Cu₂SnSe₂S (space group #36), at T = 300 K by r2SCAN => lattice thermal conductivity κ_L 5.6 W/m·K, lattice thermal conductivity κ_pure of isotopically pure material 5.6 W/m·K, lattice thermal conductivity κ_L for 100 nm grains 2.2 W/m·K, phonon thermal diffusivity 3.1 mm²/s, C_V per unit volume 1.77 MJ/(m³ K), anharmonic phonon line width in % of frequency (heat-capacity-weighted average) 3.5
LuV₂O₆ (space group #2), at T = 300 K by r2SCAN+U => lattice thermal conductivity κ_L 4.5 W/m·K, lattice thermal conductivity κ_pure of isotopically pure material 4.5 W/m·K, lattice thermal conductivity κ_L for 100 nm grains 3.1 W/m·K, phonon thermal diffusivity 1.7 mm²/s, C_V per unit volume 2.62 MJ/(m³ K), anharmonic phonon line width in % of frequency (heat-capacity-weighted average) 2.3
FrLiPo (space group #129), at T = 300 K by r2SCAN+rVV10 => lattice thermal conductivity κ_L 0.83 W/m·K, lattice thermal conductivity κ_pure of isotopically pure material 0.83 W/m·K, lattice thermal conductivity κ_L for 100 nm grains 0.66 W/m·K, phonon thermal diffusivity 0.80 mm²/s, C_V per unit volume 1.04 MJ/(m³ K), anharmonic phonon line width in % of frequency (heat-capacity-weighted average) 4.5
Fe₃O₂(PO₄)₂ (space group #14), at T = 300 K by r2SCAN+U => lattice thermal conductivity along the a axis 3.1 W/m·K, lattice thermal conductivity κ_l in the b direction 3.2 W/m·K, c-axis phonon thermal conductivity k_ph 3.2 W/m·K